HSE06 run on CaMgNi₂Ge₂ [P3̄m1, No. 164] finished: calculated band-gap energy = 0.00 eV
r2SCAN run on La₃Ag₄Si₄ [Immm, No. 71] finished: calculated band-gap energy = 0.00 eV
HSE06 run on Sr2MnBr6 [P21/c] finished: calculated band-gap energy = 4.77 eV
HSE06 run on Ag₂MgSiTe₄ [I4̄2m, No. 121] finished: calculated band-gap energy = 1.43 eV
HSE06 run on MnTa2F12 [P-1] finished: calculated band-gap energy = 5.48 eV
HSE06 run on silver sulfide (Ag₂S) [P4/nmm, No. 129] finished: calculated band-gap energy = 1.17 eV [measured: Ag2S (P21/c): band gap = 1.14 eV]
r2SCAN+rVV10 run on C14H14Fe2O8Se [P-1] finished: calculated band-gap energy = 2.51 eV
r2SCAN+rVV10 run on K₄LaCe₃S₈ [R3̄m, No. 166] finished: calculated band-gap energy = 0.84 eV
r2SCAN run on ScAmSe₃ [Cmcm, No. 63] finished: calculated band-gap energy = 0.00 eV
HSE06 run on CuRuO4 [P21/c] finished: calculated band-gap energy = 0.65 eV
HSE06 run on Pb2MnReO6 [I4mm] finished: calculated band-gap energy = 1.28 eV
HSE06 run on CsRb2AgS2 [Pnnm] finished: calculated band-gap energy = 3.31 eV
HSE06 run on SrMg30CoO32 [P4/mmm] finished: calculated band-gap energy = 4.47 eV
HSE06 run on Rb3NaHg2H8 [P-3m1] finished: calculated band-gap energy = 4.14 eV
HSE06 run on ordered K₀.₅Li₀.₅Se [I4̄2d, No. 122] finished: calculated band-gap energy = 0.00 eV
HSE06 run on Na₂SbBr₅ [C2, No. 5] finished: calculated band-gap energy = 1.97 eV
r2SCAN run on La₃Ir₂Ga₃ [C2/m, No. 12] finished: calculated band-gap energy = 0.00 eV
r2SCAN run on Mg₁₄ZrZn [P6̄m2, No. 187] finished: calculated band-gap energy = 0.00 eV
r2SCAN run on Cs₂TlLuF₆ [Fm3̄m, No. 225] finished: calculated band-gap energy = 5.22 eV
HSE06 run on Cs₂RbCd₂Br₇ [I4/mmm, No. 139] finished: calculated band-gap energy = 2.71 eV
HSE06 run on K₃Pu₂ZrSe₆ [C2/m, No. 12] finished: calculated band-gap energy = 0.12 eV
HSE06 run on AgScTe₂ [R3m, No. 160] finished: calculated band-gap energy = 0.93 eV
HSE06 run on Cs₂TlMnBr₆ [Fm3̄m, No. 225] finished: calculated band-gap energy = 0.00 eV
HSE06 run on Sr4NiRe2O12 [R-3m] finished: calculated band-gap energy = 3.14 eV